Computed values

formula & case & functional & remark & C$\bar{1}$3 Fermi contact hyperfine constant A$_{iso}$ of the most spin-polarized atom, charge state +1 [MHz] \\
\hline
a Si vacancy with added 2 H near the interface of nitrided SiO2 on 4H-SiC(11-20) & 2.2 Å into the 4H-SiC from interface 1 & HSE06 & one site in one model; this method missed its lab check & 95.1 \\